DFT results

When an O atom (bonded to 2 Ga and 1 Zn; 2.67 Å from the defect) at interstitial H (charge +1; as a hydroxyl; nearest metals Ga at 2.3 Å, Zn at 2.3 Å, Ga at 2.4 Å, Ga at 2.5 Å and In at 2.8 Å) in amorphous In-Ga-Zn oxide (In:Ga:Zn = 1:4:1) is calculated with r2SCAN (remark: not checked against measurements; a learned potential made the glass; without the cell's charged background, about 0.2 eV higher per unit of positive charge; with the core hole its sign may differ), the O 1s BE shift (initial state only) vs. mean O BE of the defect-free film is 0.15 eV and the O 1s binding energy shift without final-state effects, relative to the same atom in the absence of the defect is 0.21 eV.